Simulation summary

## TiSiN$_{2}$O [Cc, monoclinic], (001) in-plane biaxial strain of +2.4%, no out-of-plane cell relaxation
DFT-PBEsol results
E(ε) − E(0): 14.75 meV atom⁻¹
average in-plane normal stress (+ tensile, − compressive): 6.962 GPa

## MoSTe [R3m, rhombohedral], P = 4 GPa
PBE+D3(BJ) results
volume change: -5.667 %

## CuAl4 [I4/mmm]
PBE+D4 results
density of states N(E) averaged over approximately E$_{F}$ ± 0.2 eV: 0.328 states/eV per atom

## ScIn$_{2}$GaO$_{6}$ [R3, rhombohedral]
DFT (LDA) results
atomic volume: 11.4 Å³ per atom

## AlGaAs2 [P3m1], on the lattice of AlGaP2
RPBE results
remark: without LO-TO splitting
highest-frequency Γ mode without LO–TO splitting: 391 cm^-1

## Ta$_{4}$HfNbC$_{2}$N$_{4}$ [P3m1, trigonal]
MACE-MPA-0 (machine-learned potential) results
lowest Γ-point phonon frequency excluding acoustic modes (imaginary reported as negative): 43.83 cm^-1

## InBSb$_{2}$ [P3m1, trigonal]
DFT-PBEsol results
polycrystalline shear wave velocity: 1.887 km/s
Θ$_{D}$ (elastic): 214.6 K

## Hf$_{4}$Zr$_{2}$SiGeO$_{16}$ [P$\bar{4}$m2, tetragonal]
DFT-PBEsol results
E$_{form}$: -3.05 eV/atom

## BiGaSe2Te [R3m]
PBEsol+D3(BJ) results
remark: doubtful: it includes the strain energy of another functional's geometry
E$_{form}$: -0.29 eV/atom

## Cs$_{2}$CuScI$_{6}$ [Fm$\bar{3}$m, cubic]
PET-MAD-S 1.6 (machine-learned potential) results
remark: without LO-TO splitting
highest-frequency Γ mode without LO–TO splitting: 186 cm^-1

## Hf$_{3}$V$_{2}$CN$_{4}$ [R3m, rhombohedral]
PET-OMat-S (machine-learned potential) results
bulk modulus K: 236 GPa

## MoNbAl$_{6}$ [C2/m, monoclinic], P = 8 GPa
CHGNet 0.3.0 (machine-learned potential) results
atomic volume: 14.5 Å³ per atom